First-principles data

crystal	symmetry	case	method	result
ZrS2	-	sheet, +1% uniaxial strain along a shortest lattice vector	LDA	electron affinity 5.52 eV
HfSiC2	P6_3mc	-	PBEsol	volume 13.0 Å³ per atom
ZnCdSe2	P3m1	-	LDA	volume 24.2 Å³ per atom
NiTi4P	P4/mcc	-	LDA	theoretical band gap 0.00 eV